Calculated properties

Crystal, Symmetry, System, Functional, Remark, Result
WTa11, Cmmm, "(0 1 0) surface, thickness t = 13.9 Å", r²SCAN, -, surface energy per unit area 2.61 J/m^2
RhLaMgSi2, I-4m2, "(1 0 0) surface, thickness t = 6.2 Å", PET-OMat-S (machine-learned potential), -, surface energy per unit area 1.30 J/m^2
Gd2Si2O7, P21/c, "(0 1 0) surface, thickness t = 16.5 Å", r²SCAN, -, magnetic moment per atom 1.27 μB/atom
InAuPd4, C2/m, "(0 1 0) surface, thickness t = 7.8 Å", SevenNet-l3i5 (machine-learned potential), -, surface energy per unit area 1.27 J/m^2
CoMn, Pmma, "(1 0 0) surface, thickness t = 7.8 Å", GGA-PBEsol, -, surface energy per unit area 3.28 J/m^2
InLaPo2, Amm2, -, r²SCAN, doubtful: the gap is so narrow that the bands may be inverted, harmonic mean of the directional hole effective masses 0.166 m0
Sr2SiO4, Fddd, "(0 1 0) surface, thickness t = 5.1 Å", HISS, -, calculated Eg^dir 4.840 eV
InAg2Mg2, -, "(100) film, thickness t ≈ 8 Å (ordered-cell indices), Au substitution at the outermost Ag sites", SCAN+rVV10, -, electron work function 4.09 eV
SiTe, R-3m, "Ni_Si, substituted fraction x = 1/14", LDA, -, average DOS within approximately ±0.4 eV of the Fermi level 0.310 states/eV per atom
CuFe2Zr3, -, "(110) film, roughly 9 Å in thickness, outermost Cu sites occupied by Zn", WC, -, electron work function 3.52 eV
GaAuZr4, P4/mcc, "neutral V_Zr, supercell size: 24 atoms, reference: pure elements", r2SCAN+D3(BJ)-ATM, doubtful: it includes the strain energy of another functional's geometry, E_form 3.14 eV
Ba5Al5P, P-6m2, "neutral P-on-Al antisite (6-fold site), 44-atom cell", HSE, -, average DOS within approximately ±0.4 eV of the Fermi level 0.361 states/eV per atom
Li2PdBr6, P-31m, -, vdW-DF2, -, average volume per atom 28.1 Å³/atom
Ta5WC6, C2/m, -, GGA-PBEsol, without LO-TO splitting, highest Γ-point phonon frequency 701 cm⁻¹
ScAu2Zn, Fm-3m, "(110) surface, 4.6 Å film", r²SCAN, -, electron work function 4.14 eV
ScLa4Mg3, P4/mmm, "(1 1 0) surface, thickness t = 8.2 Å", HSE, "doubtful: the cells may differ in a second way, such as a distortion that only some of them made, so their differences needn't come from the stated change", electron work function 3.11 eV